According to r2SCAN, AcLa3N2Te3 (Cm) has a smallest direct gap of the r2SCAN band structure underlying the model of 1.58 eV.